First-principles data

Task: estimate the HSE06 hybrid DFT result for ReWNb2S8 (Pmm2) (remark: doubtful: it includes the strain energy of another functional's geometry).
Answer: ΔHf -0.89 eV atom⁻¹

Task: estimate the OFR2 result for CoAu5Ga2Bi2 (P3m1) (remark: doubtful: it includes the strain energy of another functional's geometry).
Answer: ΔHf 0.05 eV atom⁻¹

Task: estimate the revTPSS result for BiPbPO6 (P312) (remark: doubtful: it includes the strain energy of another functional's geometry).
Answer: ΔHf -1.29 eV atom⁻¹

Q: What does r²SCAN+D3(BJ) give for 1T-NbSe2 (P-3m1)?
A: The ΔHf is -0.96 eV atom⁻¹.